First-principles data

Calculations on Al1 B6 Mg1 Y1(011) in Pmma with DFT-r2SCAN yield a surface formation energy of 2.12 J m-2.
With DFT-r2SCAN, we obtain for K1 O2 Sc1 in R-3m a ΔH_f of -3.04 eV/atom.
With ensemble Monte Carlo (on r2SCAN's valleys corrected by HSE06), we obtain for Ga2 In1 P4 Tl1 in I-4 (bands: hse06, direction: fastest, kelvin: 300, field: 100, length: 50) a peak electron drift velocity of 1.95 10⁷ cm/s, an electric field to reach 90% of the maximum electron drift velocity of 6.9 kV/cm, a relative decrease in electron velocity between the peak-velocity field and twice that field of 12 %, an electron drift velocity at 100 kV/cm of 0.99 10⁷ cm/s, an ensemble-averaged electron energy at a field strength of 100 kV/cm of 0.659 eV and a mean electron velocity over the first 50 nm of travel (E = 100 kV/cm) of 4.20 10⁷ cm/s.
With DFT-r2SCAN, we obtain for Ca2 F1 Ga2 Ge1 In1 O12 Si2 in P2_1/m a DOS effective mass of electrons m_de of 0.43 m_e, a density of states effective mass of holes m_dh of 3.78 m_e, a minimum energy separation to the next conduction band for states near the CBM of 1.48 eV, an effective electron mass m_n* in the direction of lowest mass of 0.40 m_e, a heaviest principal electron mass of 0.49 m_e and an energy separation between the CBM and the opposite-spin conduction band edge of 0.00 eV.
Calculations on N1 O3 Sc4 in Pm-3m with DFT-r2SCAN yield a magnetic moment of 0.00 μB per atom.
Calculations on ZrTi3N3 in Cm (spin-orbit: if heavy) with DFT-r2SCAN yield an Allen-Dynes logarithmic average frequency ω_ln (r2SCAN, any SOC correction included) of 34.4 meV, a clean-limit London penetration depth (r2SCAN, with any spin-orbit correction) of 64 nm, a clean-limit coherence length (r2SCAN, with any SOC correction) of 218 nm, a relative width of the superconducting gap distribution on the Fermi surface in r2SCAN, with any spin-orbit coupling correction of 59 % and a λ⟨ω²⟩ (r2SCAN, with any SOC correction) of 872 meV².
Calculations on 1T-SnSe2 in P-3m1 (carriers: holes) with a thermal average over PBEsol's bands (fitted to HSE06's, with spin-orbit coupling) yield a hole conductivity effective mass (HSE06 bands) of 0.686 m_e.
Calculations on B6 Nb1 Sc1 Ti1 in P6mm with DFT-r2SCAN yield a ΔH_f of -1.02 eV/atom.